LiMgMn2Ge2 [P4mm]; r²SCAN; net spin moment 0.00 Bohr magnetons per atom
monoclinic ScInHfS$_{5}$ [Cm]; r²SCAN+rVV10; net spin moment 0.00 Bohr magnetons per atom
ZnNiFeGaO5 [Pm]; r²SCAN+U; net spin moment 0.00 Bohr magnetons per atom
monoclinic Co$_{2}$Zn$_{3}$Sb$_{4}$ [P2$_{1}$]; r²SCAN+rVV10; net spin moment 0.00 Bohr magnetons per atom
Pt2Au2ZrO5 [P-3m1]; r²SCAN (remark: the magnetic order is undecided); net spin moment 0.02 Bohr magnetons per atom
orthorhombic Zn$_{3}$PtO$_{5}$ [Pmn2$_{1}$]; r²SCAN; net spin moment 0.00 Bohr magnetons per atom
tetragonal SrNiF$_{6}$ [P4$_{2}$/mcm]; r²SCAN; net spin moment 0.00 Bohr magnetons per atom
SrTi2H6 [Cm]; r²SCAN; net spin moment 0.00 Bohr magnetons per atom